Simulation summary

formula; symmetry; system; theory; result
IrCoNi2Si2; P4mm; on the lattice of IrPdNi2Si2; DFT (r2SCAN); "density of states within about 0.2 eV of the Fermi level 0.591 states/eV per atom; spin polarisation near the Fermi level -65.34 %; largest spin moment on one atom 1.467 μB"
TiAlNb2O8; C222; -; MACE-MPA-0 (machine-learned potential); energy of formation -2.9 eV per atom
Ru3Pt2Ni; P4/mmm; -; MACE-MPA-0 (machine-learned potential); volume 14 Å³ per atom
L12 NbCo3; -; -; SCAN; "density of states within about 0.2 eV of the Fermi level 0.671 states/eV per atom; mean Fermi velocity 3.102 10⁵ m/s"
H2InIBr4; P1; -; r2SCAN+D3(BJ); energy of formation -0.7 eV per atom
BaLaAl2O6; Fm-3m; -; DFT-PBEsol; energy of formation -3.0 eV per atom
NiAg4Al5; P4/mmm; -; DFT-PBEsol; energy of formation -0.2 eV per atom
LuPd2Ag; P4/mmm; -; DFT (r2SCAN); energy of formation -0.7 eV per atom